Calculations on BeCdSnSiP4 [I-4] with PBEsol+D3 yield an E_mix (ref. BeCdSn2P4 and BeCdSi2P4, both I-4) of 29.28 meV/atom.